Calculated properties

- ordered Ge<sub>0.5</sub>SiSn<sub>0.5</sub>C [P3m1], neutral vacant C site (next to 1 Si), 24-atom cell, from the pure elements: PET-MAD-S 1.6 (machine-learned potential) defect formation enthalpy ΔH<sub>f</sub> 1.19 eV
- YInSc<sub>8</sub>Ga<sub>2</sub>N<sub>12</sub> [C2/m]: PET-MAD-S 1.6 (machine-learned potential) volume per atom 11.4 Å3/atom
- zincblende Sn<sub>0.5</sub>Ge<sub>0.5</sub>, (110) slab, 6.6 Å film, hydrogen-capped: GGA-PBE slab thickness between the outermost non-H nuclei 4.293 Å, shortest distance between non-H atoms 2.659 Å
- Sr<sub>4</sub>H<sub>7</sub>F [P-43m]: r2SCAN meta-GGA aggregate compressional wave velocity V<sub>P</sub> 5.007 km s⁻¹, polycrystalline transverse sound velocity 2.988 km s⁻¹, Debye temperature from elastic wave velocities 385.5 K
- L10 NiPt [P4/mmm], (110) surface, 5.8 Å film: GGA-PBE surface energy γ 2.07 J/m^2
- tetragonal strontium hafnium oxide [I4/mcm], (100) slab, 5.7 Å film: GGA-PBEsol IP 5.36 eV
- TaMoS4 [P-6m2], neutral S-on-Mo antisite, 24-atom cell: optB88-vdW DOS near E<sub>F</sub> (about ±0.4 eV) 0.460 states/eV per atom
- YCu3Te3 [R-3], neutral Cu vacancy, 28-atom cell: GGA-PBEsol theoretical largest energy gap near the Fermi level 0.468 eV, theoretical ε(lowest unoccupied) − ε(highest occupied) 0.000 eV; vs lab value: undoped YCu3Te3 (trigonal, P-3): band gap 0.72 eV (thermal gap from conductivity)
- K<sub>4</sub>AgAuSb<sub>2</sub> [C2/m]: GGA-PBEsol (remark: doubtful: it includes the strain energy of another functional's geometry) alloy formation enthalpy from the Cmcm parent compounds K<sub>2</sub>AuSb and K<sub>2</sub>AgSb -1.931 meV atom⁻¹
- NaLi<sub>2</sub>Ga<sub>3</sub>S<sub>3</sub>Se<sub>3</sub> [P31m]: r2SCAN+D4 (remark: doubtful: it includes the strain energy of another functional's geometry) alloy formation enthalpy from the P3m1 parent compounds LiGaSSe and NaGaSSe 11.20 meV atom⁻¹
- fcc copper, neutral O interstitial, 27-atom cell, from the pure elements: GGA-PBEsol defect formation enthalpy ΔH<sub>f</sub> 0.43 eV
- PbBr<sub>2</sub> (plumbous bromide), Sb-for-Pb substitution in a sheet, 11.1% Sb: GGA-PBE E<sub>vac</sub> − E<sub>F</sub> 4.41 eV
- Ru<sub>2</sub>NiSi<sub>6</sub> [Immm], (100) slab, 5.8 Å film: r2SCAN meta-GGA DOS near E<sub>F</sub> (about ±0.2 eV) 0.401 states/eV per atom
- wurtzite indium monoantimonide, (10-10) slab, 15.9 Å film: GGA-PBEsol CBM depth below vacuum 4.13 eV; vs lab value: InSb (phase not stated): electron affinity 4.59 eV (77 K)
- SrSi2 [P4132], (001) surface, 6.6 Å film: revPBE E<sub>vac</sub> − E<sub>F</sub> 3.25 eV
- GaBSbP [I2<sub>1</sub>2<sub>1</sub>2<sub>1</sub>]: GGA-PBE alloy formation enthalpy from the P-4m2 parent compounds GaBP<sub>2</sub> and GaBSb<sub>2</sub> 32.78 meV atom⁻¹
- w-indium mononitride, Cd-for-In substitution, 12.5% Cd: GGA-PBEsol unit-cell parameter a 3.544 Å, lattice constant c 5.739 Å, mean distance between the dopant and its 4 nearest neighbours 2.220 Å, change in average atomic volume 0.536 %
- Ga<sub>3</sub>P<sub>2</sub>As [Cm], (010) slab, 11.7 Å film: PBE+D3(BJ) CBM depth below vacuum 4.13 eV
- alpha-cristobalite silicon(IV) oxide [P4<sub>3</sub>2<sub>1</sub>2], Sb-for-Si substitution, 1 in 8: GGA-PBEsol theoretical largest energy gap near the Fermi level 3.221 eV, theoretical ε(lowest unoccupied) − ε(highest occupied) 0.585 eV; vs lab value: undoped SiO2 (amorphous, fused silica): band gap 9.0 eV (298 K)
- BiSb<sub>3</sub>Se<sub>2</sub>Te<sub>4</sub> [Cm]: GGA-PBE average electron effective mass 0.13 m₀
- Co<sub>2</sub>Cu [P2/m], (001) slab, 6.1 Å film: rev-vdW-DF2 (remark: doubtful: it includes the strain energy of another functional's geometry) surface energy γ 1.92 J/m^2
- AlGaO<sub>3</sub> [R32], neutral vacant Al site, 40-atom cell, from the pure elements: GGA-PBEsol defect formation enthalpy ΔH<sub>f</sub> 12.22 eV
- ordered K<sub>0.8</sub>Na<sub>0.2</sub>Cl [C2/m], neutral vacant K site (site 2 of 2), 30-atom cell, from the pure elements: GGA-PBEsol defect formation enthalpy ΔH<sub>f</sub> 5.25 eV
- AgBi<sub>2</sub>S<sub>3</sub>Br [P2<sub>1</sub>/m], (010) slab, 4.0 Å film: PBE+D3(BJ) (remark: doubtful: it includes the strain energy of another functional's geometry) surface energy γ 0.46 J/m^2